beta-SiC, substitutional Cu impurity at the Si site, 3C polytype, charge -2, spin 1/2, about C1 symmetry, nucleus: Cu with 4 C at 2.01 to 2.04 Å, part of the defect and with the most spin by DD-PBE0 on HSE06 geometries (remark: transition-metal guests' couplings missed their lab check; the orbital term is left out, and may be large) → ⁶³Cu anisotropic hyperfine constant b (A∥ = a + 2b) -95.6 MHz